Calculated properties

We ran Boltzmann transport with scattering in proportion to the density of states (r2SCAN's bands fitted to HSE06's, with spin-orbit coupling) on ZrMoTeSeS₂ in P-3m1, no. 164 (temperature: 300, bands: hse06, doping: 20) and found that its thermoelectric power for 10²⁰ electrons/cm³ at 300 K assuming a relaxation time inversely proportional to the density of states is -138 uV/K and its S (p = 10²⁰ cm⁻³, T = 300 K, τ⁻¹ ∝ DOS) is 75 uV/K.

We ran r2SCAN+rVV10 on CuGaSi₂N₄ in Pc, no. 7 and found that its magnetic moment per atom is 0.00 μB per atom.

We ran r2SCAN+U on Ti₂O₃ in Pbcn, no. 60 and found that its energy change from FM to the most stable non-FM ordering is -17 meV per magnetic atom.

We ran a model fitted to full electron-phonon transport (PBEsol, on bands fitted to HSE06's, with spin-orbit coupling) on Cd4TeSeS2 in I-42m (remark: not converged) and found that its optimised power factor S²σ for hole doping (directional mean, model calibrated on full matrix elements) is 6.2 μW/(cm K²).